compound & space group & system & theory & remark & result \\
\hline
iron(II,III) oxide (Fe₃O₄) & Amm2, No. 38 & Ga_Fe (site 1 of 2), 1 out of 18 & OFR2 & - & density of states within about 0.4 eV of the Fermi level 0.360 states/eV per atom; spin polarisation near the Fermi level -16.51 %; net spin moment of the cell 5.006 μB; largest spin moment on one atom 3.754 μB \\
Ga₅Ge & Cmmm, No. 65 & (010) face, film 17.9 angstroms in thickness & PET-MAD-S 1.6 (machine-learned potential) & - & surface energy 0.56 J/m² \\
Cr₂Hf₃Si₄Ti & Amm2, No. 38 & - & HSE06 hybrid DFT & - & volume 15.4 Å³ per atom \\
LaNi₄Sc & F-43m, No. 216 & Ta_Sc, 1 out of 4 & r²SCAN+rVV10 & - & density of states within about 0.4 eV of the Fermi level 0.757 states/eV per atom \\
H₆LiNaSi & P312, No. 149 & neutral V_Li, cell size N_atoms = 72 & r2SCAN meta-GGA & - & net spin moment of the cell 1 μB; largest spin moment on one atom 0.064 μB \\
Sc4Nb4BiAs3 & Amm2 & - & SevenNet-l3i5 (machine-learned potential) & - & formation energy -0.70 eV per atom \\
NiAs-type aluminum arsenide & P6₃/mmc, No. 194 & - & r2SCAN meta-GGA & - & lattice constant a 3.751 Å; lattice constant c 5.931 Å \\
Al₃Au₄GaZr₄ & P-43m, No. 215 & - & DFT (PBEsol) & - & hole mass (harmonic mean over directions) 0.261 m_e; shear modulus (Hill average) 56.25 GPa; Young's modulus (Hill average) 147.3 GPa; highest zone-centre vibration of the computed cell 295.2 cm⁻¹; energy of mixing from ZrAuGa and ZrAuAl in the F-43m structure -0.079 meV/atom; Poisson's ratio (Hill average) 0.309 \\
ordered ZnSe₀.₂Te₀.₈ & Cm, No. 8 & (010) face, film 8.5 angstroms in thickness & Stillinger-Weber (force field) & - & surface energy 0.75 J/m² \\
Nb₃PbSn₂Zr₃ & P-62m, No. 189 & - & DFT-LDA & - & density of states within about 0.4 eV of the Fermi level 1.018 states/eV per atom \\
Ag₂GaSnSr & I4mm, No. 107 & Cu_Ag, 1 out of 10 & SevenNet-0 (machine-learned potential) & - & substitution energy 0.11 eV \\
GeHfNi & F-43m, No. 216 & - & SevenNet-l3i5 (machine-learned potential) & without LO-TO splitting & highest zone-center phonon frequency 194 cm⁻¹ \\
Fe₂Na₂OSe₂ & I4/mmm, No. 139 & (100) face, film 4.0 angstroms in thickness & DFT (PBEsol) & - & surface energy 0.54 J/m² \\
Te₃Ti₂ & R-3, No. 148 & neutral V_Ti (6-fold site), cell size N_atoms = 30 & HISS & - & density of states within about 0.4 eV of the Fermi level 0.353 states/eV per atom \\
As₂CaCu₆ & P4/mmm, No. 123 & neutral Bᵢ, cell size N_atoms = 36 & r2SCAN meta-GGA & - & largest shift of a host atom 0.444 Å \\
SrZnO2 & R-3m & - & DFT (PBEsol) & - & static dielectric constant 6.9 \\